Relaxed structures from a DFT study of HCO adsorbed on Ir(211) precovered with 1.6 hfac per nm²

They can include metastable forms and reference structures, such as a clean host or a free molecule. Learned potentials proposed many of the starting structures, and made any amorphous part.

A slab (C16F18H4Ir120O7), relaxed in rev-vdW-DF2 with the first 60 atoms held:
165
Lattice="13.643 0 0 -2.7286 13.3674 0 0 0 27.5" pbc="T T F"
Ir 6.822 0 6
Ir -0.273 1.337 6
Ir 6.276 2.674 6
Ir -0.819 4.01 6
Ir 5.73 5.347 6
Ir -1.364 6.684 6
Ir 5.184 8.02 6
Ir -1.91 9.357 6
Ir 4.639 10.694 6
Ir -2.456 12.031 6
Ir 2.183 0.446 6.788
Ir 8.732 1.782 6.788
Ir 1.637 3.119 6.788
Ir 8.186 4.456 6.788
Ir 1.091 5.792 6.788
Ir 7.64 7.129 6.788
Ir 0.546 8.466 6.788
Ir 7.094 9.803 6.788
Ir 0 11.139 6.788
Ir 6.549 12.476 6.788
Ir 11.187 0.891 7.575
Ir 4.093 2.228 7.575
Ir 10.642 3.565 7.575
Ir 3.547 4.901 7.575
Ir 10.096 6.238 7.575
Ir 3.002 7.575 7.575
Ir 9.55 8.912 7.575
Ir 2.456 10.248 7.575
Ir 9.004 11.585 7.575
Ir 1.91 12.922 7.575
Ir 0 0 8.363
Ir 6.549 1.337 8.363
Ir -0.546 2.674 8.363
Ir 6.003 4.01 8.363
Ir -1.091 5.347 8.363
Ir 5.457 6.684 8.363
Ir -1.637 8.02 8.363
Ir 4.912 9.357 8.363
Ir -2.183 10.694 8.363
Ir 4.366 12.031 8.363
Ir 9.004 0.446 9.151
Ir 1.91 1.782 9.151
Ir 8.459 3.119 9.151
Ir 1.364 4.456 9.151
Ir 7.913 5.792 9.151
Ir 0.819 7.129 9.151
Ir 7.367 8.466 9.151
Ir 0.273 9.803 9.151
Ir 6.822 11.139 9.151
Ir -0.273 12.476 9.151
Ir 4.366 0.891 9.938
Ir 10.914 2.228 9.938
Ir 3.82 3.565 9.938
Ir 10.369 4.901 9.938
Ir 3.274 6.238 9.938
Ir 9.823 7.575 9.938
Ir 2.729 8.912 9.938
Ir 9.277 10.248 9.938
Ir 2.183 11.585 9.938
Ir 8.732 12.922 9.938
Ir 6.79 0 10.72
Ir 13.344 1.331 10.72
Ir 6.25 2.667 10.718
Ir 12.793 4.003 10.717
Ir 5.694 5.343 10.719
Ir 12.252 6.675 10.718
Ir 5.159 8.011 10.718
Ir 11.709 9.347 10.712
Ir 4.612 10.688 10.71
Ir 11.152 12.025 10.714
Ir 7.076 9.798 11.444
Ir 2.155 0.433 11.468
Ir 8.711 1.785 11.457
Ir 1.608 3.112 11.465
Ir 8.153 4.449 11.458
Ir 1.064 5.787 11.458
Ir 7.615 7.119 11.454
Ir 0.528 8.459 11.452
Ir -0.036 11.132 11.458
Ir 6.516 12.47 11.465
Ir 11.191 0.907 12.29
Ir 4.097 2.239 12.268
Ir 10.637 3.57 12.336
Ir 3.55 4.912 12.336
Ir 10.102 6.235 12.303
Ir 3.011 7.573 12.303
Ir 9.557 8.916 12.265
Ir 2.462 10.25 12.268
Ir 9.018 11.586 12.321
Ir 1.927 12.898 12.297
Ir 6.55 1.334 13.142
Ir -0.544 2.68 13.113
Ir 5.996 4.006 13.125
Ir -1.082 5.343 13.126
Ir 5.475 6.695 13.142
Ir -1.62 8.025 13.121
Ir 4.926 9.371 13.108
Ir -2.178 10.698 13.111
Ir 4.372 12.028 13.108
Ir -2.727 13.363 13.125
Ir 8.959 0.438 13.761
Ir 1.867 1.776 13.784
Ir 8.415 3.119 13.78
Ir 1.345 4.449 13.78
Ir 7.867 5.766 13.767
Ir 0.773 7.109 13.764
Ir 7.322 8.468 13.754
Ir 0.235 9.802 13.761
Ir 6.837 11.133 13.774
Ir -0.271 12.464 13.789
Ir 3.742 3.553 14.549
Ir 4.27 0.912 14.568
Ir 10.841 2.217 14.614
Ir 10.296 4.897 14.552
Ir 3.2 6.233 14.559
Ir 9.752 7.57 14.554
Ir 2.673 8.907 14.558
Ir 9.19 10.21 14.567
Ir 2.095 11.557 14.571
Ir 8.677 12.912 14.554
O 0.101 1.253 16.446
C 4.399 1.68 16.35
C 10.233 8.48 16.401
C 3.196 9.824 16.398
O 9.813 9.767 16.422
O 2.765 11.109 16.415
O 4.165 2.919 16.514
O 8.409 13.291 16.489
C 10.692 1.195 16.565
C 11.582 2.339 16.629
O 10.083 5.152 16.603
O 3.013 6.462 16.613
C 9.208 7.409 16.597
C 2.19 8.743 16.61
F -1.183 9.305 16.641
F 5.438 10.636 16.57
F -0.248 4.584 16.747
F 8.445 0.41 16.797
C 13.05 2.202 16.757
F 12.183 7.14 16.812
F 5.145 8.478 16.808
H 8.246 7.829 16.922
H 1.229 9.149 16.953
C 4.589 9.698 17.026
H 11.164 3.223 17.119
C 11.609 8.34 17.058
C 9.494 6.107 17.174
C 2.502 7.445 17.201
H 4.703 1.112 17.253
C 9.352 1.276 17.309
F 8.807 2.514 17.278
C 0.07 3.449 17.425
F 1.402 3.345 17.468
F 7.664 5.311 18.43
F 11.492 8.463 18.404
F 4.494 9.857 18.37
F 9.537 0.944 18.608
C 8.93 5.783 18.569
F -0.393 3.59 18.693
F 0.873 6.574 18.68
C 2.085 7.18 18.663
F 9.666 4.852 19.193
F 2.968 6.386 19.284
F 8.878 6.887 19.34
F 1.979 8.336 19.349

A slab (C16F18H4Ir120O7), relaxed in rev-vdW-DF2 with the first 60 atoms held:
165
Lattice="13.643 0 0 -2.7286 13.3674 0 0 0 27.5" pbc="T T F"
Ir 6.822 0 6
Ir -0.273 1.337 6
Ir 6.276 2.674 6
Ir -0.819 4.01 6
Ir 5.73 5.347 6
Ir -1.364 6.684 6
Ir 5.184 8.02 6
Ir -1.91 9.357 6
Ir 4.639 10.694 6
Ir -2.456 12.031 6
Ir 2.183 0.446 6.788
Ir 8.732 1.782 6.788
Ir 1.637 3.119 6.788
Ir 8.186 4.456 6.788
Ir 1.091 5.792 6.788
Ir 7.64 7.129 6.788
Ir 0.546 8.466 6.788
Ir 7.094 9.803 6.788
Ir 0 11.139 6.788
Ir 6.549 12.476 6.788
Ir 11.187 0.891 7.575
Ir 4.093 2.228 7.575
Ir 10.642 3.565 7.575
Ir 3.547 4.901 7.575
Ir 10.096 6.238 7.575
Ir 3.002 7.575 7.575
Ir 9.55 8.912 7.575
Ir 2.456 10.248 7.575
Ir 9.004 11.585 7.575
Ir 1.91 12.922 7.575
Ir 0 0 8.363
Ir 6.549 1.337 8.363
Ir -0.546 2.674 8.363
Ir 6.003 4.01 8.363
Ir -1.091 5.347 8.363
Ir 5.457 6.684 8.363
Ir -1.637 8.02 8.363
Ir 4.912 9.357 8.363
Ir -2.183 10.694 8.363
Ir 4.366 12.031 8.363
Ir 9.004 0.446 9.151
Ir 1.91 1.782 9.151
Ir 8.459 3.119 9.151
Ir 1.364 4.456 9.151
Ir 7.913 5.792 9.151
Ir 0.819 7.129 9.151
Ir 7.367 8.466 9.151
Ir 0.273 9.803 9.151
Ir 6.822 11.139 9.151
Ir -0.273 12.476 9.151
Ir 4.366 0.891 9.938
Ir 10.914 2.228 9.938
Ir 3.82 3.565 9.938
Ir 10.369 4.901 9.938
Ir 3.274 6.238 9.938
Ir 9.823 7.575 9.938
Ir 2.729 8.912 9.938
Ir 9.277 10.248 9.938
Ir 2.183 11.585 9.938
Ir 8.732 12.922 9.938
Ir 6.791 0 10.72
Ir 13.344 1.331 10.72
Ir 6.25 2.667 10.718
Ir 12.793 4.003 10.717
Ir 5.694 5.343 10.719
Ir 12.252 6.675 10.718
Ir 5.159 8.011 10.718
Ir 11.709 9.347 10.712
Ir 4.612 10.688 10.71
Ir 11.152 12.025 10.714
Ir 7.076 9.798 11.444
Ir 2.155 0.433 11.468
Ir 8.712 1.785 11.457
Ir 1.608 3.112 11.465
Ir 8.154 4.449 11.458
Ir 1.064 5.787 11.458
Ir 7.616 7.119 11.454
Ir 0.528 8.459 11.452
Ir -0.035 11.132 11.458
Ir 6.516 12.47 11.465
Ir 11.191 0.907 12.29
Ir 4.097 2.239 12.268
Ir 10.637 3.57 12.335
Ir 3.551 4.912 12.335
Ir 10.102 6.235 12.303
Ir 3.011 7.573 12.303
Ir 9.557 8.916 12.265
Ir 2.462 10.249 12.268
Ir 9.018 11.586 12.321
Ir 1.927 12.898 12.298
Ir 6.55 1.334 13.142
Ir -0.544 2.681 13.113
Ir 5.996 4.006 13.125
Ir -1.082 5.343 13.126
Ir 5.475 6.695 13.142
Ir -1.62 8.025 13.121
Ir 4.926 9.371 13.109
Ir -2.178 10.698 13.111
Ir 4.372 12.028 13.108
Ir -2.726 13.363 13.125
Ir 8.96 0.439 13.761
Ir 1.867 1.776 13.784
Ir 8.415 3.119 13.78
Ir 1.345 4.449 13.78
Ir 7.867 5.766 13.767
Ir 0.774 7.109 13.764
Ir 7.321 8.468 13.754
Ir 0.235 9.802 13.761
Ir 6.838 11.134 13.774
Ir -0.271 12.464 13.789
Ir 3.743 3.553 14.549
Ir 4.27 0.912 14.568
Ir 10.842 2.217 14.614
Ir 10.296 4.897 14.552
Ir 3.201 6.233 14.559
Ir 9.751 7.569 14.553
Ir 2.673 8.906 14.56
Ir 9.19 10.21 14.567
Ir 2.095 11.556 14.571
Ir 8.676 12.912 14.554
O 0.108 1.257 16.444
C 4.401 1.681 16.35
C 10.231 8.48 16.401
C 3.195 9.823 16.4
O 9.811 9.767 16.422
O 2.762 11.108 16.416
O 4.167 2.92 16.513
O 8.417 13.294 16.49
C 10.699 1.197 16.565
C 11.588 2.341 16.628
O 10.082 5.152 16.603
O 3.017 6.459 16.612
C 9.207 7.409 16.596
C 2.192 8.74 16.614
F -1.184 9.302 16.64
F 5.438 10.635 16.556
F 8.452 0.411 16.801
C 13.056 2.205 16.757
F -0.239 4.588 16.754
F 12.178 7.138 16.805
F 5.143 8.48 16.818
H 8.244 7.828 16.922
H 1.23 9.143 16.957
C 4.589 9.703 17.026
H 11.171 3.225 17.119
C 11.608 8.337 17.056
C 9.493 6.107 17.173
C 2.505 7.44 17.202
H 4.705 1.113 17.253
C 9.361 1.276 17.312
F 8.814 2.514 17.284
C 0.076 3.45 17.43
F 1.408 3.345 17.475
F 7.669 5.301 18.432
F 11.493 8.456 18.402
F 4.499 9.877 18.368
F 9.548 0.943 18.611
C 8.931 5.783 18.569
F -0.388 3.588 18.697
F 0.807 6.693 18.667
C 2.076 7.173 18.66
F 9.674 4.86 19.197
F 2.874 6.276 19.25
F 8.871 6.889 19.337
F 2.09 8.313 19.381

A slab (C16F18H4Ir120O7), relaxed in rev-vdW-DF2 with the first 60 atoms held:
165
Lattice="13.643 0 0 -2.7286 13.3674 0 0 0 27.5" pbc="T T F"
Ir 6.822 0 6
Ir -0.273 1.337 6
Ir 6.276 2.674 6
Ir -0.819 4.01 6
Ir 5.73 5.347 6
Ir -1.364 6.684 6
Ir 5.184 8.02 6
Ir -1.91 9.357 6
Ir 4.639 10.694 6
Ir -2.456 12.031 6
Ir 2.183 0.446 6.788
Ir 8.732 1.782 6.788
Ir 1.637 3.119 6.788
Ir 8.186 4.456 6.788
Ir 1.091 5.792 6.788
Ir 7.64 7.129 6.788
Ir 0.546 8.466 6.788
Ir 7.094 9.803 6.788
Ir 0 11.139 6.788
Ir 6.549 12.476 6.788
Ir 11.187 0.891 7.575
Ir 4.093 2.228 7.575
Ir 10.642 3.565 7.575
Ir 3.547 4.901 7.575
Ir 10.096 6.238 7.575
Ir 3.002 7.575 7.575
Ir 9.55 8.912 7.575
Ir 2.456 10.248 7.575
Ir 9.004 11.585 7.575
Ir 1.91 12.922 7.575
Ir 0 0 8.363
Ir 6.549 1.337 8.363
Ir -0.546 2.674 8.363
Ir 6.003 4.01 8.363
Ir -1.091 5.347 8.363
Ir 5.457 6.684 8.363
Ir -1.637 8.02 8.363
Ir 4.912 9.357 8.363
Ir -2.183 10.694 8.363
Ir 4.366 12.031 8.363
Ir 9.004 0.446 9.151
Ir 1.91 1.782 9.151
Ir 8.459 3.119 9.151
Ir 1.364 4.456 9.151
Ir 7.913 5.792 9.151
Ir 0.819 7.129 9.151
Ir 7.367 8.466 9.151
Ir 0.273 9.803 9.151
Ir 6.822 11.139 9.151
Ir -0.273 12.476 9.151
Ir 4.366 0.891 9.938
Ir 10.914 2.228 9.938
Ir 3.82 3.565 9.938
Ir 10.369 4.901 9.938
Ir 3.274 6.238 9.938
Ir 9.823 7.575 9.938
Ir 2.729 8.912 9.938
Ir 9.277 10.248 9.938
Ir 2.183 11.585 9.938
Ir 8.732 12.922 9.938
Ir 13.338 1.333 10.719
Ir 6.242 2.667 10.714
Ir 12.8 4.005 10.718
Ir 5.704 5.346 10.715
Ir 12.244 6.676 10.717
Ir 5.149 8.015 10.725
Ir 11.705 9.352 10.714
Ir 4.611 10.684 10.716
Ir 11.161 12.025 10.714
Ir 4.065 13.361 10.71
Ir 2.159 0.442 11.45
Ir 8.701 1.771 11.461
Ir 1.616 3.115 11.456
Ir 8.16 4.45 11.463
Ir 1.068 5.791 11.46
Ir 7.614 7.125 11.456
Ir 0.51 8.46 11.462
Ir 7.064 9.8 11.456
Ir -0.018 11.132 11.455
Ir 6.523 12.471 11.452
Ir 11.205 0.86 12.295
Ir 4.108 2.234 12.336
Ir 10.651 3.57 12.266
Ir 3.557 4.913 12.28
Ir 10.1 6.245 12.33
Ir 2.995 7.577 12.345
Ir 9.55 8.911 12.271
Ir 2.465 10.245 12.306
Ir 9.001 11.584 12.289
Ir 1.918 12.92 12.265
Ir 0.008 0.005 13.109
Ir 6.564 1.339 13.119
Ir -0.541 2.663 13.128
Ir 6.003 4.018 13.092
Ir -1.087 5.343 13.131
Ir 5.457 6.674 13.127
Ir 11.986 8.014 13.125
Ir 4.929 9.365 13.145
Ir -2.164 10.701 13.113
Ir 4.374 12.034 13.106
Ir 1.324 4.44 13.739
Ir 8.988 0.435 13.777
Ir 1.928 1.77 13.773
Ir 8.424 3.114 13.774
Ir 7.907 5.802 13.779
Ir 0.76 7.14 13.778
Ir 7.321 8.449 13.758
Ir 0.228 9.777 13.771
Ir 6.787 11.148 13.769
Ir -0.316 12.476 13.762
Ir 10.295 4.887 14.547
Ir 4.283 0.842 14.566
Ir 10.82 2.242 14.563
Ir 3.766 3.536 14.617
Ir 3.155 6.228 14.619
Ir 9.746 7.577 14.581
Ir 2.663 8.904 14.56
Ir 9.233 10.242 14.557
Ir 2.122 11.576 14.556
Ir 8.668 12.913 14.553
O 5.306 4.147 16.069
O 2.693 3.883 16.325
O 4.974 0.42 16.401
C 10.923 2.998 16.352
C 10.158 10.512 16.428
C 2.668 12.501 16.381
O 10.667 4.232 16.519
C 2.646 5.221 16.467
O 9.542 8.152 16.504
C 9.122 9.441 16.517
H 11.172 10.101 16.541
O 9.329 12.795 16.517
C 3.894 5.999 16.637
O 2.533 9.181 16.623
C 1.647 11.433 16.611
F 4.909 13.309 16.574
C 5.091 5.201 16.715
F 0.308 4.986 16.833
F 4.609 11.148 16.771
F 6.834 8.889 16.894
H 0.699 11.856 16.966
C 10.018 11.854 16.981
C 4.058 12.36 17.011
F 7.366 5.791 17.094
H 3.855 6.918 17.226
C 1.96 10.141 17.196
H 11.228 2.43 17.256
C 1.415 5.606 17.299
F 1.174 6.931 17.307
C 7.872 9.61 17.381
F 7.474 10.902 17.463
C 6.201 5.554 17.733
F -1.477 12.437 17.774
C 10.888 12.21 18.2
F 3.959 12.498 18.359
F 5.885 6.644 18.458
F 0.151 9.444 18.539
F 6.382 4.52 18.576
F 1.595 5.213 18.584
F 8.113 9.178 18.639
C 1.445 9.86 18.621
F 10.456 13.309 18.825
F 10.926 11.19 19.079
F 2.162 8.911 19.235
F 1.467 10.978 19.374

A slab (C16F18H4Ir120O7), relaxed in rev-vdW-DF2 with the first 60 atoms held:
165
Lattice="13.643 0 0 -2.7286 13.3674 0 0 0 27.5" pbc="T T F"
Ir 6.822 0 6
Ir -0.273 1.337 6
Ir 6.276 2.674 6
Ir -0.819 4.01 6
Ir 5.73 5.347 6
Ir -1.364 6.684 6
Ir 5.184 8.02 6
Ir -1.91 9.357 6
Ir 4.639 10.694 6
Ir -2.456 12.031 6
Ir 2.183 0.446 6.788
Ir 8.732 1.782 6.788
Ir 1.637 3.119 6.788
Ir 8.186 4.456 6.788
Ir 1.091 5.792 6.788
Ir 7.64 7.129 6.788
Ir 0.546 8.466 6.788
Ir 7.094 9.803 6.788
Ir 0 11.139 6.788
Ir 6.549 12.476 6.788
Ir 11.187 0.891 7.575
Ir 4.093 2.228 7.575
Ir 10.642 3.565 7.575
Ir 3.547 4.901 7.575
Ir 10.096 6.238 7.575
Ir 3.002 7.575 7.575
Ir 9.55 8.912 7.575
Ir 2.456 10.248 7.575
Ir 9.004 11.585 7.575
Ir 1.91 12.922 7.575
Ir 0 0 8.363
Ir 6.549 1.337 8.363
Ir -0.546 2.674 8.363
Ir 6.003 4.01 8.363
Ir -1.091 5.347 8.363
Ir 5.457 6.684 8.363
Ir -1.637 8.02 8.363
Ir 4.912 9.357 8.363
Ir -2.183 10.694 8.363
Ir 4.366 12.031 8.363
Ir 9.004 0.446 9.151
Ir 1.91 1.782 9.151
Ir 8.459 3.119 9.151
Ir 1.364 4.456 9.151
Ir 7.913 5.792 9.151
Ir 0.819 7.129 9.151
Ir 7.367 8.466 9.151
Ir 0.273 9.803 9.151
Ir 6.822 11.139 9.151
Ir -0.273 12.476 9.151
Ir 4.366 0.891 9.938
Ir 10.914 2.228 9.938
Ir 3.82 3.565 9.938
Ir 10.369 4.901 9.938
Ir 3.274 6.238 9.938
Ir 9.823 7.575 9.938
Ir 2.729 8.912 9.938
Ir 9.277 10.248 9.938
Ir 2.183 11.585 9.938
Ir 8.732 12.922 9.938
Ir 13.342 1.33 10.717
Ir 6.244 2.673 10.719
Ir 12.802 4.001 10.715
Ir 5.705 5.343 10.716
Ir 12.245 6.677 10.709
Ir 5.152 8.015 10.721
Ir 11.704 9.353 10.72
Ir 4.612 10.683 10.717
Ir 11.155 12.022 10.72
Ir 4.065 13.361 10.712
Ir 8.162 4.451 11.447
Ir 2.151 0.44 11.456
Ir 8.701 1.772 11.455
Ir 1.623 3.108 11.457
Ir 1.058 5.785 11.464
Ir 7.611 7.123 11.461
Ir 0.513 8.46 11.466
Ir 7.072 9.802 11.459
Ir -0.027 11.13 11.459
Ir 6.528 12.473 11.453
Ir 11.199 0.891 12.307
Ir 4.113 2.205 12.299
Ir 10.645 3.568 12.265
Ir 3.559 4.914 12.269
Ir 10.109 6.239 12.318
Ir 3.004 7.586 12.333
Ir 9.553 8.928 12.292
Ir 2.46 10.247 12.304
Ir 9.007 11.593 12.34
Ir 1.913 12.921 12.269
Ir 0.011 0.008 13.127
Ir 6.556 1.345 13.119
Ir -0.524 2.672 13.116
Ir 6.003 4.018 13.133
Ir -1.087 5.35 13.11
Ir 5.465 6.682 13.126
Ir 12.006 8.012 13.117
Ir 4.928 9.36 13.14
Ir -2.173 10.702 13.127
Ir 4.37 12.027 13.104
Ir 8.962 0.424 13.757
Ir 1.912 1.77 13.784
Ir 8.41 3.12 13.758
Ir 1.329 4.452 13.769
Ir 7.925 5.79 13.779
Ir 0.796 7.122 13.782
Ir 7.326 8.458 13.762
Ir 0.225 9.785 13.775
Ir 6.782 11.139 13.777
Ir -0.309 12.475 13.765
Ir 3.197 6.226 14.545
Ir 9.763 7.558 14.548
Ir 4.277 0.862 14.57
Ir 10.848 2.227 14.556
Ir 3.723 3.585 14.572
Ir 10.28 4.862 14.561
Ir 2.654 8.903 14.555
Ir 9.201 10.241 14.624
Ir 2.132 11.578 14.566
Ir 8.648 12.92 14.558
O 4.913 0.424 16.429
C 11.339 3.152 16.401
C 3.775 4.346 16.361
O 10.925 4.442 16.409
C 2.648 12.517 16.407
F 7.615 0.002 16.528
O 3.522 5.582 16.526
O 9.793 7.968 16.496
C 10.306 2.092 16.601
F -0.048 3.918 16.567
O 2.53 9.125 16.604
C 9.159 9.153 16.568
O -1.46 9.809 16.615
C 1.694 11.397 16.62
O 8.374 13.177 16.606
C 9.837 10.428 16.681
F 7.032 8.054 16.763
F 4.611 11.213 16.818
F -1.493 12.797 16.834
F 13.243 1.782 16.892
H 9.345 2.521 16.912
C 11.282 10.565 16.928
H 0.718 11.754 16.968
C 4.046 12.423 17.018
C 12.717 3.018 17.055
C 10.567 0.786 17.187
C 2.069 10.113 17.219
H 9.232 11.204 17.154
H 4.044 3.775 17.273
C 7.808 9.03 17.292
F 7.101 10.179 17.273
C -1.963 11.867 17.711
F 12.609 3.243 18.387
F 10.663 12.428 18.396
F 3.971 12.622 18.357
F 8.033 8.707 18.588
F -0.977 11.6 18.588
C 10.154 0.526 18.651
C 1.845 9.865 18.728
F 0.765 9.078 18.911
F 7.11 12.604 18.853
F 9.097 1.289 18.998
F 2.917 9.25 19.26
F 1.648 11.024 19.384
F 11.185 0.843 19.467
